Calculated properties

With r2SCAN meta-GGA, we obtain for 30° Shockley partial dislocation with an Mg interstitial in Si [Fd3̄m] (Burgers vector 1/6⟨112⟩, line along ⟨110⟩, glide plane (111), core structure: glide set, with its core atoms paired along the line, one defect per 15.4 Å of line) (remark: this method missed its lab check) a binding energy to the dislocation (positive if they attract, Fermi level at mid-gap, charge +1 at the core and +2 in the bulk) of 1.08 eV, a binding energy to the dislocation (positive if they attract, charge +2) of 0.98 eV and a binding energy to the dislocation (positive if they attract, charge +1) of 1.27 eV.
Calculations on Ir solute substituting for W at the edge dislocation with Burgers vector 1/2⟨111⟩ in W [Im3̄m] (Burgers vector b = 1/2⟨111⟩, ξ = ⟨112⟩, glide on (110), linear defect density of 1 per 7.7 Å) with RPBE on PBEsol geometries (remark: the same calculation in r2SCAN missed its lab check) yield a binding energy to the dislocation (positive if they attract) of 1.46 eV.
Calculations on Si-site P impurity at the basal 30° Shockley partial dislocation with C core in SiC [P6₃mc] (4H polytype, Burgers vector 1/3⟨1-100⟩, line along ⟨11-20⟩, glide plane (0001), core structure: glide set, with its core atoms paired along the line, one defect per 12.3 Å of line) with HSE06 on r2SCAN geometries (remark: the same calculation in r2SCAN missed its lab check in Si) yield a binding energy to the dislocation (positive if they attract, charge +1) of 0.32 eV.
Calculations on chromium on the gallium sublattice at a threading mixed dislocation with b = 1/3⟨11-23⟩ in GaN [P6₃mc] (Burgers vector b = 1/3⟨11-23⟩, ξ ∥ [0001], glide plane (11̄00), most stable core structure found, defect spacing of 10.4 Å along the dislocation line) with dielectric-dependent r2SCAN hybrid on r2SCAN geometries (remark: the same calculation in r2SCAN missed its lab check in Si; may not be converged with the cell's size) yield a binding energy to the dislocation (positive if they attract, Fermi level at mid-gap, charge 0 at the core and +1 in the bulk) of 1.12 eV.
Calculations on Mg on Ga's site at the As core of the 30° Shockley partial in GaAs [F-43m] (Burgers vector 1/6⟨112⟩, line along ⟨110⟩, glide plane (111), core structure: glide set, with its core atoms paired along the line, one defect per 16.0 Å of line) with r2SCAN meta-GGA (remark: this method missed its lab check in Si; includes the potential of a charged line, which depends on the cell) yield a binding energy to the dislocation (positive if they attract, charge -1) of 0.56 eV.